Q: What does HSE06 on r2SCAN+rVV10 geometries give for Ti-site-substituted CaTiO₃ in the perovskite structure (4 Zr per 8 f.u.) (one quasi-random structure, cell and atomic positions fully optimized) (remark: not checked against measurements)?
A: The energy measured from the phase-separated perovskites 0.5 CaTiO₃ + 0.5 CaZrO₃ is 84.9 meV per formula unit.